Calculated properties

formula & symmetry & theory & average distance between Tl and its 6 nearest neighbours [Å] & average distance between Rb and its 6 nearest neighbours [Å] \\
\hline
Rb5TlCl2Br4 & Cm & HSE06 & 3.368 & 3.430 \\